Computed values

1. Rh(acac)3 adsorbed on Rh(111) precovered with 0.6 acac per nm², 1.57 nm² cell, acac: acetylacetonate: rev-vdW-DF2 shortest C–Rh bond length between adsorbate and surface 2.16 angstrom, shortest O–Rh bond length between adsorbate and surface 2.05 angstrom, longest C–C bond in the adsorbed species 1.52 angstrom, longest Rh-O bond length in the adsorbate 2.09 angstrom, longest C-O bond length in the adsorbate 1.41 angstrom